According to r²SCAN+rVV10, the reaction Ta-O + NH3 → Ta-NH2 + H-O of one molecule with one Ta-O bond in amorphous phase of Ta2O5 (at one 2.07 Å bond picked as typical, with the attacked Ta bonded to 6 O, and the leaving O to 3 Ta at angles of 106° and 106° to the bond, in the product) (remark: a learned potential made the glass; other bonds change too; the attacked bond doesn't fully break) has a net Bader charge of the tantalum atom under attack of 2.92 e, a Bader charge of the leaving oxygen of -1.29 e, a partial charge (Bader) on the molecule's N of -1.45 e and a QTAIM charge of the transferred H atom of 0.64 e.